| crystal | symmetry | theory | E_mix (ref. MnAl and MnZn, both Pm3̄m) [meV/atom] |
|---|---|---|---|
| Mn2AlZn | P4/mmm | GGA-PBEsol | 8.065 |